Compound & System & Theory & Remark & Result \\
\hline
the aqueous cleavage of the Si-Si bond of Si(SiH3)2(OH)-SiH3 (a cluster model of silicon) by HCl & 3 further explicit waters, etchant at 1 mol/L, its parts already together, direct path with no adduct & DLPNO-CCSD(T)/CBS//B3LYP-D4 plus ωB97M-V/SMD solvation & this method missed its lab check & ΔG‡ at 25 °C (maximum rise in G from the reactants or any prior minimum) 128.6 kJ mol⁻¹; lg(k/s⁻¹) per bond from Eyring theory at 25 °C and c(preassociated etchant) = 1 mol/L -9.7 \\
cleavage of the Si–Ge bond by NH3 in water for the SiH2(GeH3)-GeH3 cluster model of SiGe & 1 M etchant, +3 explicit H2O, direct reaction, no adduct formed & PBE0-D3(BJ)/SMD//B3LYP-D4 & this method missed its lab check; ωB97M-V's barriers for Ge and SiGe are far above those from measured etch rates & ΔG‡ at 25 °C (maximum rise in G from the reactants or any prior minimum) 122.3 kJ mol⁻¹; log10 of the per-bond transition state theory rate in s⁻¹ at 25 °C in 1 M etchant -8.6 \\
aqueous cleavage of the B-N bond of B(OH)2-NHBH2 (a cluster model of boron nitride) by HF2⁻ & 1 M etchant, 3 more waters treated explicitly, associative channel & PBE0-D3(BJ)/SMD//B3LYP-D4 & this method missed its lab check & ΔG‡ at 25 °C (maximum rise in G from the reactants or any prior minimum) 66.3 kJ mol⁻¹; log10 of the per-bond transition state theory rate in s⁻¹ at 25 °C in 1 M etchant 1.2 \\
cleavage of the Ge–O bond by H3PO4 in water for the Ge(OH)F2-OGe(OH)3 cluster model of GeO2 & 1 M etchant, 3 more waters treated explicitly, associative channel & ωB97M-V/C-PCM//B3LYP-D4 & this method missed its lab check & ΔG‡ at 25 °C (maximum rise in G from the reactants or any prior on- or off-path minimum) 40.9 kJ mol⁻¹; log10 of the per-bond transition state theory rate in s⁻¹ at 25 °C in 1 M etchant 5.6 \\
SiF3–OSiH3 + H2O (aqueous Si–O cleavage assisted by HF, SiO2 cluster model) & 1 M etchant, 3 more waters treated explicitly, associative channel, distinct from the lowest-lying path found & ωB97M-V/C-PCM//B3LYP-D4 & this method missed its lab check & ΔG‡ at 25 °C (maximum rise in G from the reactants or any prior minimum) 54.9 kJ mol⁻¹ \\
the aqueous cleavage of the Si-N bond of Si(NH2)2(OH)-N(SiH3)2 (a cluster model of silicon nitride) by acid hydrolysis with H3O⁺ & 3 further explicit waters, etchant at 1 mol/L, an alternative to the lowest path found, associative path & DLPNO-CCSD(T)/CBS//B3LYP-D4 plus ωB97M-V/SMD solvation & this method missed its lab check; ωB97M-V's Si-N barriers are far below those from measured etch rates & ΔG‡ at 25 °C (maximum rise in G from the reactants or any prior minimum) 89.5 kJ mol⁻¹ \\
Si-O bond-breaking step in wet etching of SiO2 (modeled by the Si(OH)3-OSi(OH)3 cluster) by liquid water & 1 further explicit water, in pure water, associative path & ωB97M-V/SMD//B3LYP-D4 & this method missed its lab check & ΔG‡ at 25 °C (maximum rise in G from the reactants or any prior minimum) 108.0 kJ mol⁻¹; base-10 logarithm of the per-bond Eyring rate (s⁻¹) in neat water at 25 °C -6.1 \\
Ge–Si bond oxidation in Ge(SiH3)(OH)2-SiH3 (SiGe model cluster) by aqueous ClO⁻ & multistep oxidation in 1 M etchant with 3 extra explicit solvent waters & LC-ωPBE-D3(BJ)/SMD//B3LYP-D4 & this method missed its lab check; ωB97M-V's barriers for Ge and SiGe are far above those from measured etch rates & ΔG‡ at 25 °C (maximum rise in G from the reactants or any prior minimum) 63.2 kJ mol⁻¹; log10 of the per-bond transition state theory rate in s⁻¹ at 25 °C in 1 M etchant 1.7 \\
the aqueous cleavage of the Ga-N bond of Ga(OH)2(H2O)-NHGa(OH)2(H2O) (a cluster model of GaN) by H2SO4 & 3 further explicit waters, etchant at 1 mol/L, its parts already together, a path on which the metal first binds the new group & PBE0-D3(BJ)/SMD//B3LYP-D4 & this method missed its lab check; the metal has fewer neighbors than in many solids, so may react far more easily than its film; the metal may hold too few waters; ωB97M-V's barriers on metals are below measured ones; forms with a further bridge, which can be much lower, were left out & ΔG‡ at 25 °C (maximum rise in G from the reactants or any prior minimum) 67.0 kJ mol⁻¹; lg(k/s⁻¹) per bond from Eyring theory at 25 °C and c(preassociated etchant) = 1 mol/L 1.0 \\
the aqueous cleavage of the Si-Ge bond of Si(GeH3)3-GeH3 (a cluster model of SiGe) by water & 3 further explicit waters, in pure water, direct path with no adduct & r2SCAN-D4/SMD//B3LYP-D4 & this method missed its lab check; rough, as its top isn't a saddle; ωB97M-V's barriers for Ge and SiGe are far above those from measured etch rates & ΔG‡ at 25 °C (maximum rise in G from the reactants or any prior minimum) 140.2 kJ mol⁻¹; base-10 logarithm of the per-bond Eyring rate (s⁻¹) in neat water at 25 °C -11.8 \\
aqueous cleavage of the Si-H bond of Si(SiH3)3-H (a cluster model of silicon) by acid hydrolysis with H3O⁺ & 1 M etchant, +3 explicit H2O, direct reaction, no adduct formed & ωB97M-V/C-PCM//B3LYP-D4 & this method missed its lab check; probably too high, as the hydronium must stay beside the bond & ΔG‡ at 25 °C (maximum rise in G from the reactants or any prior minimum) 141.1 kJ mol⁻¹; log10 of the per-bond transition state theory rate in s⁻¹ at 25 °C in 1 M etchant -11.9 \\
aqueous cleavage of the Si-O bond of Si(CH(CH3)2)(OH)2-OSiH3 (a cluster model of a low-k film or a silane's monolayer) by F⁻ & 1 M etchant, 3 more waters treated explicitly, associative channel & r2SCAN-D4/SMD//B3LYP-D4 & this method missed its lab check & ΔG‡ at 25 °C (maximum rise in G from the reactants or any prior minimum) 63.7 kJ mol⁻¹; log10 of the per-bond transition state theory rate in s⁻¹ at 25 °C in 1 M etchant 1.6 \\